DFT results

Formula, Space group, Case, Theory, Remark, Result, lab value
indium gallium antimonide (InGa2Sb3), I-4m2, "(100) face, thickness t = 8.8 Å", DFT-r2SCAN, -, computed E_gap 0.7 eV, -
Pd6Ge2Si, P-62m, -, MACE-MPA-0 (machine-learned potential), -, stiffness matrix element C44 73.78 GPa, -
FeSi-type RuGe (001), -, thickness t = 9.7 Å, DFT-PBEsol, -, ⟨d_NN⟩ 2.454 angstrom; slab thickness between the outermost nuclei 8.051 angstrom; shortest interatomic distance 2.435 angstrom, -
CoCuAl intermetallic, F-43m, "point defect Pd(Cu), 1 of 8 replaced", DFT-PBEsol, doubtful, density of electronic states g(E) within roughly 0.4 eV on either side of the Fermi level 1.086 states/eV per atom; degree of spin polarisation around E_F -48.42 %, -
CaMnF4, I4/mcm, "In substituting for Ca, 1 in 4", DFT-PBE, -, substitutional energy 6.0 eV, -
Al3In5Ga2As4Sb6, Pm, -, PET-MAD-S 1.6 (machine-learned potential), -, B_0 51 GPa, -
monoclinic InGaO3 (100), -, thickness t = 12.7 Å, HSE06@PBE, -, computed E_gap 3.4 eV, "bulk InGaO3 (β-Ga2O3 type, C2/m): band gap 3.3 eV (approximate)"
Ga3Al2As3Sb2 (100), I-4m2, thickness t = 8.4 Å, DFT (LDA), -, electron affinity χ 4.2 eV, -
cadmium mercury zinc sulfide (CdHgZn2S4), Pm, -, MACE-MPA-0+D3(BJ) (machine-learned potential), -, volume 22 A^3/atom, -
titanium oxide (TiO2), P6222, "(10-11) face, thickness t = 3.9 Å", LAK, -, IP 7.8 eV, "TiO2 (anatase, I41/amd): ionisation energy 7.3 eV (valence band maximum relative to vacuum)"
Fe2SnGe, P-6m2, -, DFT-PBEsol, -, magnetization M 0.7 μ_B/atom, -
Li2TaNbO6, R3, "Na substituting for Li (site 1 of 2), 1 in 8", HSE06@PBE, -, computed widest gap in the density of states around E_F 5.334 eV; computed ε(lowest unoccupied) − ε(highest occupied) 5.334 eV, -
Ag (0001), R-3m, thickness t = 4.7 Å, revPBE, doubtful, density of electronic states g(E) within roughly 0.2 eV on either side of the Fermi level 0.290 states/eV per atom, -
stishovite (SiO2), P42/mnm, "(001) face, thickness t = 4.0 Å", HSE06@PBE, -, IP 8.4 eV, SiO2 (amorphous): ionisation energy 9.4 eV
yttrium indium nitride (Y2InN3), I4/mmm, "neutral point defect V(N) (next to 4 In and 2 Y), 30-atom host supercell", DFT-PBEsol, -, average outward breathing displacement of the defect's nearest neighbours 0.021 angstrom; maximum atomic displacement in the host lattice 0.130 angstrom, -
lead cadmium iodide (PbCdI4), R-3m, "point defect Al(Pb), 1 of 4 replaced", SevenNet-l3i5+D3(BJ) (machine-learned potential), -, substitutional energy 0.3 eV, -